Calculated properties

r2SCAN+SOC gives Ag2ZnSiSTe3 (Cm) a volume per atom of 27.4 A^3/atom.